{"compound": "Zn on Hf's site near the interface of amorphous HfO2 on amorphous InGa3Zn2O8", "system": "5.6 Å into the amorphous HfO2 from interface 2, at a site bonded to 7 O, Fermi level at the VBM of amorphous InGa3Zn2O8, against hcp Zn and hcp Hf", "method": "r2SCAN meta-GGA", "remark": "one site in one model; not converged with the cell's size; not checked against measurements", "ΔEf, charge state +2 [eV]": 9.23, "ΔEf, charge state +1 [eV]": 9.36}
{"compound": "SiH3 adsorbed on Rh(211) precovered with 1.7 acac per nm²", "system": "1.78 nm² cell, acac: acetylacetonate", "method": "optB88-vdW//rev-vdW-DF2", "remark": "the same calculation in rev-vdW-DF2 missed its lab check on clean surfaces; an adsorbed state may be short-lived", "ΔEf [SiH₄(g)/H₂(g) reference] [eV]": -2.00}
{"compound": "F on O's site in amorphous In-Ga-Zn oxide (In:Ga:Zn = 1:2:1)", "system": "mean over sites, Fermi level at the conduction band minimum, against ½F2 and ½O2", "method": "DD-PBE0", "remark": "a learned potential made the glass; not checked against measurements", "ΔEf (charge +1) [eV]": -0.38}
{"compound": "H_O in a-InSiO (In:Si = 5:1)", "system": "averaged across sites, EF at the CBM, relative to half the O₂ and half the H₂ energies", "method": "DD-PBE0", "remark": "a learned potential made the glass; not checked against measurements", "ΔEf (charge +1) [eV]": 3.34}
{"compound": "SiC(CH3)(NCH3)2 adsorbed on Ni(111)", "method": "r2SCAN+rVV10//rev-vdW-DF2", "remark": "the same calculation in rev-vdW-DF2 missed its lab check; some starts fell apart, so it may be short-lived", "ΔEf [CH₄(g)/NH₃(g)/SiH₄(g)/H₂(g) reference] [eV]": 4.50}
{"compound": "V_O near the a-La₂O₃/a-SiO₂ interface", "system": "depth 2.2 Å in a-La₂O₃ from interface 2, site with 4 La bonds, Fermi level at the a-La₂O₃ valence-band maximum, referenced to O₂ molecules", "method": "HISS", "remark": "one site in one model; not checked against measurements", "ΔEf, charge state 0 [eV]": 6.58}
{"compound": "V_O in amorphous In-Si-O (In:Si = 14:1 at. ratio)", "system": "mean over 19 O sites surrounded by 4 In, EF at the conduction-band minimum, referenced to ½O₂", "method": "HSE06 hybrid DFT", "remark": "a learned potential made the glass; not checked against measurements", "ΔEf (charge +2) [eV]": 1.85}
{"compound": "interstitial H in the near-interface region of the Al₂O₃/In-terminated InP(001) system", "system": "4.4 Å into the amorphous Al2O3 from interface 1, the upper cation-terminated (001) face of InP against Al2O3, bonded to 1 O at charge +1, bonded to 2 Al at charge -1, Fermi level at the VBM of InP, against H2 molecules", "method": "HISS", "remark": "one site in one model; not checked against measurements", "ΔEf, charge state 0 [eV]": 2.30, "ΔEf, charge state -1 [eV]": 3.14}
{"compound": "N_O defect near the interface between amorphous HfO₂ and the amorphous InGaZn₄O₇ beneath it", "system": "0.7 Å into the amorphous HfO2 from interface 2, at a site bonded to 3 Hf, Fermi level at the VBM of amorphous InGaZn4O7, against N2 molecules and O2 molecules", "method": "HISS", "remark": "one site in one model; not converged with the cell's size; not checked against measurements", "ΔEf, charge state +1 [eV]": 2.82}
{"compound": "interstitial oxygen near the interfaces of SiO₂ on the polar basal faces of 4H-SiC", "system": "7.2 Å into the 4H-SiC from interface 1, the Si face, (0001), of 4H-SiC against SiO2, bonded to 1 C + 2 Si at charge +2, bonded to 4 Si at charge -2, Fermi level at the VBM of 4H-SiC, against O2 molecules", "method": "HSE06 hybrid DFT", "remark": "one site in one model; not checked against measurements", "ΔEf, charge state +2 [eV]": 0.97, "ΔEf, charge state 0 [eV]": 1.04, "ΔEf, charge state -1 [eV]": 5.18, "ΔEf, charge state -2 [eV]": 6.09}
{"compound": "dmap adsorbed on Al-terminated θ-CuAl2(001) precovered with 10.9 O per nm²", "system": "1.83 nm² cell, dmap: 1-dimethylamino-2-propoxide", "method": "rev-vdW-DF2", "remark": "this method missed its lab check on clean surfaces; the surface itself rearranges; the layer has a lower arrangement that the search missed", "ΔEf [CH₄(g)/H₂O(g)/NH₃(g)/H₂(g) reference] [eV]": 1.59}
{"compound": "CH₃CH₂O on iridium(111) with a Me-amd precoverage of 2.5 per nm²", "system": "1.61 nm² cell, Me-amd: N,N'-dimethylacetamidinate", "method": "optB88-vdW//rev-vdW-DF2", "remark": "the same calculation in rev-vdW-DF2 missed its lab check on clean surfaces", "formation energy E_f with respect to gaseous CH₄, H₂O and H₂ [eV]": 1.34}
{"compound": "adsorbed SiH₃SiH₂ on Ru(0001) with preadsorbed F at 11.8 atoms/nm²", "system": "slab area 1.02 × 10⁻¹⁴ cm² per cell", "method": "optB88-vdW//rev-vdW-DF2", "remark": "the same calculation in rev-vdW-DF2 missed its lab check on clean surfaces; an adsorbed state may be short-lived", "ΔEf [SiH₄(g)/H₂(g) reference] [eV]": -1.24}
{"compound": "cyclo[CCHCHCHCH] adsorbed on Si-terminated PtSi(011) (axes b < a < c) precovered with 15.8 Si per nm²", "system": "1.58 nm² cell", "method": "RPBE//rev-vdW-DF2", "remark": "the same calculation in rev-vdW-DF2 missed its lab check on clean surfaces; the surface itself rearranges; the search may have missed a lower arrangement of the layer", "ΔEf [CH₄(g)/H₂(g) reference] [eV]": 6.57, "change in adsorption energy relative to the clean surface (positive = weaker binding) [eV]": 0.02}
{"compound": "near-interface H interstitial in Si₃N₄/Si(111)", "system": "0.9 Å into the amorphous Si3N4 from interface 1, bonded to 1 N at charge +1, bonded to 1 N at charge -1, Fermi level at the VBM of Si, against H2 molecules", "method": "HSE06 hybrid DFT", "remark": "one site in one model; not checked against measurements", "ΔEf, charge state +1 [eV]": -1.19}
{"compound": "interstitial O near the interface of Al2O3 on Si(001)", "system": "1.9 Å into the Si from interface 2, the lower (001) face of Si against Al2O3, bonded to 2 Si at charge 0, bonded to 2 Si at charge -2, Fermi level at the VBM of Si, against O2 molecules", "method": "r2SCAN meta-GGA", "remark": "one site in one model; includes a wider rearrangement of the stack; its rebonding leaves an atom further out short of a bond; not converged with the cell's size; its depth differs with its charge; not checked against measurements", "ΔEf, charge state -2 [eV]": -1.69}